Computed values

Task: estimate the harmonic transition-state theory on r2SCAN+rVV10//rev-vdW-DF2 result for Si3H8* dissociation to SiH3SiH2SiH2* + H* on the (100) face of Ni-terminated δ-Ni2Si, axes chosen so that b < a < c, carrying 13.4 Si per nm² (1.05 nm² cell) (remark: the same calculation in rev-vdW-DF2 missed its lab check on clean surfaces' barriers; the surface itself rearranges).
Answer: log10 of the forward rate constant in s⁻¹ (200 °C) 8.7, log10 of the forward rate constant in s⁻¹ (300 °C) 9.2, log10 of the forward rate constant in s⁻¹ (400 °C) 9.6, log10 of the backward rate constant in s⁻¹ (300 °C, per site at unit coverages) -6.5 and log10 of the reaction probability per collision from the gas (300 °C) -2.4

Task: estimate the HSE06 ΔSCF on r2SCAN+rVV10 geometries result for a Ti atom (in Cl3Ti; bonded to 3 Cl, and to O and F of the surface) of reacted TiCl4 (split into Cl3Ti (on F, O and Zn) and Cl (on Zn)) on fluorinated wurtzite ZnO(10-10), with 11.9 F per nm² (coverage 0.75 per nm²) (remark: its lab check passed, but had no case like this; the surface is metastable, as it has a lower form; its calibration, in a metal, may not carry over; other products may be lower; less sure, as electrons probably drifted into a level that the hole pulls down; less sure for a transition metal in a compound).
Answer: core-level Ti 2p3/2 binding energy (from the vacuum level of the adsorbate-free surface, calibrated to one measured line) 465.26 eV

Task: estimate the rev-vdW-DF2 result for solid Mn(C10H27Si3)(C9H21Si2) (C10H27Si3 has SMILES C[Si](C)(C)[C-]([Si](C)(C)C)[Si](C)(C)C, C9H21Si2 has SMILES C[Si](C)(C)C=C[CH-][Si](C)(C)C) (molecular crystal, space group P-1, 2 formula units per primitive cell) (remark: this method missed its lab check on differences between like compounds; this functional's sublimation energies depend on the pseudopotentials).
Answer: static sublimation energy (no vibrations) 140.5 kJ/mol, sublimation enthalpy at 298 K 137.4 kJ/mol, energy to separate the crystal into unrelaxed molecules 143.9 kJ/mol and energy change of a free molecule on relaxing from its shape in the crystal -3.5 kJ/mol

Task: estimate the harmonic transition-state theory on RPBE//rev-vdW-DF2 result for the SiHCl3* → SiHCl2* + Cl* step on Si-terminated TaSi2(10-12) at a CH3 precoverage of 7.9 nm⁻² (1.53 nm² cell) (remark: the layer has a lower arrangement that the search missed; the barrier may be too high, as the path starts above the reactants' lowest state; the surface itself rearranges; the layer rearranges into a higher form than its reference, and a lower one may exist; the barrier may be too low, as DFT didn't follow the whole path).
Answer: log10 of the reaction probability per collision from the gas (300 °C, if the layer doesn't block it) -24.8